* GdRuGa3 (Pm-3m): DFT (r2SCAN) bulk modulus K 119 GPa
* BaZnSi (No. 194): DFT (r2SCAN) bulk modulus K 48 GPa